Simulation summary

4H-CSi (space group P63mc), complex of F at the C position and P at the C position, 4H structure, charge state 0, at the carbon site coordinated by 4 silicon atoms at 1.89 Å | r²SCAN (remark: such values missed their lab check) | initial-state C 1s binding-energy shift from the perfect crystal (one atom 3.9 Å from the defect's centre, the higher in value of 2 sorts there): 0.17 eV | initial-state C 1s binding-energy shift from the perfect crystal (one atom 4.1 Å from the defect's centre): -0.24 eV | initial-state C 1s binding-energy shift from the perfect crystal (one atom 4.4 Å from the defect's centre, the lower in value of 2 sorts there): -0.23 eV | initial-state C 1s binding-energy shift from the perfect crystal (one atom 4.4 Å from the defect's centre, the higher in value of 2 sorts there): 0.26 eV | initial-state C 1s binding-energy shift from the perfect crystal (one atom 4.9 Å from the defect's centre): 0.31 eV